1. amorphous Si3N4 with 4.3 NH2 and 4.3 NH per nm², carrying the product of N-H* + Mo(NMe2)4 → N-Mo(NMe2)3* + HNMe2, reaction Mo(NMe2)3* + H2 → MoH(NMe2)2* + HNMe2, 1.16 nm² cell, gas at 10 Pa: transition-state theory on ωB97M-V//r²SCAN+rVV10 (remark: not checked against measurements; a structure isn't fully relaxed; its edge-sharing tetrahedra may be unusually reactive; one patch of a glass that a learned potential made; the reference surface relaxed to a lower form; the slab has a lower form) log10 of the reverse rate constant in s⁻¹ (250 °C) 7.6, log10 of the rate constant of desorption of the gaseous product in s⁻¹ (250 °C) 12.9
2. a-HfO<sub>2</sub> surface covered with fluorine at 6.7 atoms/nm², reaction F* + BuSH → SBu* + HF (BuSH = butanethiol), 1.19 nm² cell, gas at 10 Pa: transition-state theory on r²SCAN+rVV10 (remark: this method missed its lab check on sticking probabilities; one patch of a glass that a learned potential made; other bonds change too; the slab has a lower form) log10 of the reverse rate constant in s⁻¹ (250 °C) 6.9
3. amorphous SiO2 with 4.1 OH per nm², reaction O-H* + AlCl3 → O-AlCl2* + HCl, 1.45 nm² cell, gas at 10 Pa: transition-state theory on r²SCAN+rVV10 (remark: this method missed its lab check on sticking probabilities; one patch of a glass that a learned potential made; the slab has a lower form) log10 of the reverse rate constant in s⁻¹ (250 °C) 12.2, log10 of the reaction probability per collision (250 °C) 0.0
4. W(110) (clean surface), reaction Hf(NMe2)4 → C8H23HfN4* + H* (by C-H scission; Hf(NMe2)4 = tetrakis(dimethylamido)hafnium) at a full inhibitor layer of CF3COOH (bound by CF3COOH → C2OF3* + O* + ½ H2; 3.4 per nm²), 1.48 nm² cell, gas at 10 Pa: transition-state theory on optB88-vdW//r²SCAN+rVV10 (remark: not checked against measurements; a product has no bond to the surface, and might desorb; from a constrained structure, not a true saddle; with estimated vibrations) log10 of the reverse rate constant in s⁻¹ (250 °C) 9.4
5. bare TiN(100), reaction RuCp2 → C10H9Ru* + H* (by C-H scission, on the surface's metal atoms; RuCp2 = bis(cyclopentadienyl)ruthenium) at a full inhibitor layer of bis(dimethylamino)dimethylsilane (bound by SiMe2(NMe2)2 → SiC4H12N* + C2H6N*; 1.1 per nm²), less one molecule per cell,, 1.78 nm² cell, gas at 10 Pa: transition-state theory on r²SCAN+rVV10 (remark: not checked against measurements; an unconfirmed saddle; other bonds change too; with estimated vibrations) log10 of the reverse rate constant in s⁻¹ (250 °C) 9.4
6. amorphous MoO3 with 4.1 OH per nm² (a model of molybdenum's native oxide), reaction Ru(dmbd)(CO)3 → Ru(dmbd)(CO)2* + CO (Ru(dmbd)(CO)3 = tricarbonyl(2,3-dimethylbutadiene)ruthenium), 1.46 nm² cell, gas at 10 Pa: transition-state theory on r²SCAN+rVV10 (remark: this method missed its lab check on sticking probabilities; an approximate top, which may be no true saddle; its electronic state is in doubt; one patch of a glass that a learned potential made) log10 of the reverse rate constant in s⁻¹ (250 °C) 10.4, log10 of the reaction probability per collision (250 °C) -6.4
7. Ru(0001) (clean surface), reaction RuO4 → RuO3* + O* at a full inhibitor layer of butyl(dimethylamino)dimethylsilane (bound by SiMe2(nBu)(NMe2) → SiC8H20N* + ½ H2; 1.9 per nm²), less one molecule per cell,, 1.57 nm² cell, gas at 10 Pa: transition-state theory on optB88-vdW//r²SCAN+rVV10 (remark: not checked against measurements; an unconfirmed saddle; its electronic state is in doubt; with estimated vibrations) log10 of the reverse rate constant in s⁻¹ (250 °C) 11.2
8. H/4H-SiC(0001) (one H on every first-layer Si), reaction Si-H* + Ru(EtCp)2 → Si-Ru(EtCp)* + EtCpH (Ru(EtCp)2 = bis(ethylcyclopentadienyl)ruthenium), 0.98 nm² cell, gas at 10 Pa: transition-state theory on rev-vdW-DF2//r²SCAN+rVV10 (remark: this method missed its lab check on sticking probabilities; a lower path may exist; on the hexagonally stacked one of this polytype's two terraces; the saddle covers only part of the step; the saddle may be that of another motion) log10 of the reverse rate constant in s⁻¹ (250 °C) 12.6, log10 of the reaction probability per collision (250 °C) -31.0
9. bare (001) face of TiSi<sub>2</sub> in the C54 structure (Strukturbericht notation), reaction MoO2(acac)2 → MoO(acac)2* + O* (with further changes of bonds; MoO2(acac)2 = bis(acetylacetonato)dioxomolybdenum), 1.57 nm² cell, gas at 10 Pa: transition-state theory on r²SCAN+rVV10 (remark: this method missed its lab check on sticking probabilities; a higher saddle may lie on the way; other bonds change too; the slab has a lower form) log10 of the reverse rate constant in s⁻¹ (250 °C) 7.9, log10 of the reaction probability per collision (250 °C) 0.0
10. Mo(110) (clean surface), reaction C4H10O3P* + H2O → BuPO3H2 + OH* at a full inhibitor layer of butylphosphonic acid (bound by BuPO3H2 → PC4H10O3* + ½ H2; 5.9 per nm²), 1.54 nm² cell, gas at 10 Pa: transition-state theory on rev-vdW-DF2//r²SCAN+rVV10 (remark: r2SCAN+rVV10 missed its lab check on layers' densities and losses; a higher saddle may lie on the way) log10 of the reverse rate constant in s⁻¹ (250 °C) 12.4, log10 of the reaction probability per collision (250 °C) -11.1
11. amorphous Al<sub>2</sub>O<sub>3</sub> with 7.2 OH per 100 Å² of surface, reaction O-H* + Mo(NtBu)2(NMe2)2 → O-Mo(NtBu)2(NMe2)* + HNMe2 (Mo(NtBu)2(NMe2)2 = bis(tert-butylimido)bis(dimethylamido)molybdenum) at a full inhibitor layer of (dimethylamino)trimethylsilane (bound by SiMe3(NMe2) + H* → SiC3H9* + C2H7N; 2.7 per nm²), less one molecule per cell,, 1.11 nm² cell, gas at 10 Pa: transition-state theory on optB88-vdW//r²SCAN+rVV10 (remark: not checked against measurements; a surface atom is drawn up, over an unknown barrier; from a constrained structure, not a true saddle; one patch of a glass that a learned potential made; the slab has a lower form; the true top may be higher; with estimated vibrations) log10 of the reverse rate constant in s⁻¹ (250 °C) 7.9
12. amorphous Si2N2O with 1.7 NH2, 3.4 OH and 3.4 NH per nm², reaction O-H* + SiHCl3 → O-SiHCl2* + HCl, 1.18 nm² cell, gas at 10 Pa: transition-state theory on r²SCAN+rVV10 (remark: this method missed its lab check on sticking probabilities; its edge-sharing tetrahedra may be unusually reactive; one patch of a glass that a learned potential made; the adsorbed by-product has given its proton to another atom; the slab has a lower form) log10 of the reverse rate constant in s⁻¹ (250 °C) 1.5